Formula & Symmetry & Functional & Remark & Mean electron effective mass [electron masses] \\
\hline
Ge5S2Se3 & I4/mmm & HSE & doubtful: the gap is so narrow that the bands may be inverted & 0.14 \\
CaLaAsTe & R3m, rhombohedral & r²SCAN & - & 0.37 \\
Sc2InAlN4 & R3m, rhombohedral & GGA-PBEsol & - & 0.43 \\
Na2LiRhH6 & P-3m1, trigonal & r²SCAN & - & 0.56 \\
Mg4Te3S & P-43m & vdW-DF3-opt2 & - & 0.21 \\
SnCdS2 & P-3m1 & rSCAN & - & 0.28 \\
Ca2Zn3SSe4 & R3m, rhombohedral & DFT-LDA & - & 0.16 \\
CaMg2NSb & P4/mmm, tetragonal & MS2 & doubtful: the gap is so narrow that the bands may be inverted & 0.06 \\
BaSrTa4O12 & P2/m & GGA-PBEsol & - & 0.96 \\
BeMn3Se4 & Cm, monoclinic & HSE & - & 0.28 \\
AgGaTe2 & I-42d, tetragonal & r2SCAN+D3(BJ) & - & 0.08 \\
Rb2CaMgAs2 & P-4m2, tetragonal & GGA-PBEsol & - & 0.16 \\
CsNaPdH2 & I4mm, tetragonal & GGA-PBEsol & - & 0.32 \\
Fr2NbSeI5 & I4mm & r²SCAN & - & 1.08 \\
KGaGeSeS3 & P1, triclinic & DFT-LDA & - & 0.48 \\
Ba2Y2O5 & C2/m, monoclinic & EV93 & - & 0.73 \\